Calculations on TaWMo2Ru2Pt2 in Cmmm with SevenNet-0 (machine-learned potential) yield a ΔH_mix relative to WMoRuPt (Pmmm) and TaMoRuPt (Pmmm) of 3.914 meV atom⁻¹.